| crystal | symmetry | theory | depth of the other spin channel's band edge below the valence band maximum [eV] | spin splitting between the conduction band edges [eV] |
|---|---|---|---|---|
| PuHgTlBr6 | P-31c | r2SCAN+U | 0.36 | 0.12 |
| CrCs3F7 | Pbam | r2SCAN+U | 0.00 | 1.47 |
| Ca2Cr(PO4)2·2H2O | P-1 | r2SCAN+U | 2.55 | 0.85 |
| AcH2F6 | C2/m | r2SCAN | 0.23 | 6.38 |
| NiSb2F8·6H2O | P2_1/c | r2SCAN+U+rVV10 | 0.13 | 0.34 |
| AmBa2S6 | P4_2/nmc | r2SCAN+rVV10 | 0.17 | 1.26 |
| MoCr3La2Sr2O12 | C2/m | r2SCAN+U | 0.46 | 0.70 |
| PuI2Cl | Immm | r2SCAN+rVV10 | 0.99 | 1.69 |